DFT results

| crystal | system | theory | remark | ΔE_f [eV] |
|---|---|---|---|---|
| rhombohedral AlF₃ | neutral interstitial Al, supercell size: 32 atoms, chemical potential limit: F-rich | GGA-PBE | doubtful: it includes the strain energy of another functional's geometry | 21.64 |